Q: What does RPBE give for one adsorbed Nb atom on an Cu(111) substrate (remark: the same calculation in r2SCAN+rVV10 missed its lab check on barriers)?
A: The lowest hopping diffusion barrier is 0.014 eV.